Simulation summary

According to GGA-PBEsol, Ti<sub>Au</sub> in bcc Au (1-in-32 replacement) has a length of lattice vector a of 3.241 Å, an average bond length at the dopant site (8 nearest neighbors) of 2.777 Å and a change in average atomic volume of -0.315 %.

At the PBEsol+D3 level, monoclinic CuH<sub>6</sub>N<sub>2</sub>Br (C2/c) shows a theoretical largest E<sub>g</sub> near the Fermi energy of 2.179 eV and a theoretical E<sub>gap</sub> (HOMO-LUMO) of 2.179 eV.